CaMg₂N₄W (Pmn2₁) was studied in r²SCAN, where its bulk elastic modulus equals 116 GPa.
CdCs₄HgSn₂ (Pmma) was studied in r2SCAN+rVV10, where its bulk elastic modulus equals 13 GPa.